DFT results

When a substitutional Nb impurity at the Ta site (next to 5 Ru and 3 Ta) in Ta2Ru [P-3m1] (1 in every 24 substituted) is calculated with HSE06, the substitutional energy is 0.20 eV.
We ran GAM on a substitutional S impurity at the P site (site 5 of 5) in In8P5As3 [P3m1] (1 in every 15 substituted) (remark: doubtful: it includes the strain energy of another functional's geometry) and found that its substitutional energy is -0.13 eV.
When a substitutional P impurity at the Bi site (site 2 of 2) in BaBiO3 [R3] (1 in every 8 substituted) is calculated with r2SCAN+D3(BJ)-ATM, the substitutional energy is -3.17 eV.
When a substitutional B impurity at the C site (site 2 of 2) in TiMoC [R3m] (1 in every 8 substituted) is calculated with HSE06, the substitutional energy is 0.65 eV.
We ran OFR2 on a substitutional Mo impurity at the Ta site (site 1 of 2) in Ta2NbVO10 [Amm2] (1 in every 4 substituted) (remark: doubtful: it includes the strain energy of another functional's geometry) and found that its substitutional energy is 2.95 eV.
We ran r2SCAN on a substitutional Ge impurity at the Sb site (site 2 of 3) in Al4B2As3Sb3 [Cm] (1 in every 9 substituted) and found that its substitutional energy is 0.31 eV.
We ran r2SCAN on a substitutional Sn impurity at the P site in Cu3PSe4 [I-42m] (1 in every 5 substituted) and found that its substitutional energy is -1.02 eV.
When Cd substituting for Sn in AgCu4Sn [F-43m] (1 in 4) is calculated with PBEsol, the substitutional energy is 0.30 eV.
We ran r2SCAN-L on a substitutional Bi impurity at the Sb site in LaYSbTe [R3m] (1 in every 7 substituted) (remark: doubtful: it includes the strain energy of another functional's geometry) and found that its substitutional energy is 0.68 eV.
When a substitutional Mg impurity at the Ti site in TiV3 [Fm-3m] (1 in every 8 substituted) is calculated with PET-OMat-S (machine-learned potential), the substitutional energy is 1.08 eV.
We ran r2SCAN on S substituting for B in BaIrRhB2 [I-4m2] (1 in 10) and found that its substitutional energy is -0.51 eV.
When a substitutional Nb impurity at the vanadium site in VWRh6 [P-6m2] (1 in every 6 substituted) is calculated with PBEsol, the substitutional energy is -0.51 eV.
We ran r2SCAN on a substitutional Ga impurity at the Sc site (next to 3 Se and 3 Te) in Sc3Te2Se2 [P-1] (1 in every 12 substituted) and found that its substitutional energy is 3.01 eV.
We ran MACE-MPA-0 (machine-learned potential) on a substitutional P impurity at the Se site (site 2 of 2) in Sc4Se3S [Cmmm] (1 in every 12 substituted) and found that its substitutional energy is -0.30 eV.
We ran PBEsol on Na substituting for Ti (next to 10 Pd and 4 Ti) in Ti3Pd5 [P4/mmm] (1 in 12) and found that its substitutional energy is 2.76 eV.
When a substitutional Pt impurity at the Ni site in Ti2Ni2Zn3 [R-3m] (1 in every 8 substituted) is calculated with r2SCAN, the substitutional energy is -1.00 eV.